Simulation summary

Q: What does DFT (r2SCAN) give for tetragonal AgRh5La8 in I-4?
A: The bulk modulus B_0 is 57 GPa.